At the LAK on r2SCAN geometries level, an O atom (bonded to 3 In; 3.75 Å from the defect) at an O vacancy (charge +2; the missing O was bonded to 2 In and 1 Zn; nearest metals Zn at 2.8 Å, In at 2.9 Å, Zn at 3.2 Å, In at 3.3 Å and Ga at 3.6 Å) in low-density amorphous InGaZnO4 (5.53 g/cm³) (remark: such values missed their lab check; a learned potential made the glass) shows a nuclear quadrupole coupling constant C_Q of ¹⁷O of 4.00 MHz.